First-principles data

Co (Fm-3m), kink in a densely packed, square-faceted step of type A on the (111) facet, derived from the unreconstructed high-index (659) face with one kink every 8.6 Å and 8.1 Å wide terraces by PBEsol (remark: the same calculation in r2SCAN+rVV10 missed its lab check) -> kink formation energy 182 meV, mean distance between thermal kinks (estimated at 25 °C for independent kinks) 150 nm, mean distance between thermal kinks (estimated at 200 °C for independent kinks) 11 nm, mean distance between thermal kinks (estimated at 400 °C for independent kinks) 3.1 nm
W (Im-3m), kink in the [001]-oriented step on the (110) surface, derived from the unreconstructed high-index (14 7 -1) face with one kink every 11.0 Å and 6.7 Å wide terraces by PBEsol (remark: the same calculation in r2SCAN+rVV10 missed its lab check; not converged with the slab's thickness or the k-mesh; negative in at least one functional, perhaps from numerical error or the kinks' interaction) -> kink formation energy 23 meV
Ta (Im-3m), kink in the [1-11]-oriented step on the (110) surface, unreconstructed, from vicinal (17 14 -5) and (15 10 -3) surfaces, kink spacings 12.3 and 10.4 Å, terrace widths 9.6 and 9.1 Å, averaged over the two kink types by RPBE on rescaled PBEsol geometries (remark: the same calculation in r2SCAN+rVV10 missed its lab check; not converged with the slab's thickness or the k-mesh) -> kink formation energy 94 meV, mean distance between thermal kinks (estimated at 25 °C for independent kinks) 5.8 nm, mean distance between thermal kinks (estimated at 200 °C for independent kinks) 1.7 nm, mean distance between thermal kinks (estimated at 400 °C for independent kinks) 1.0 nm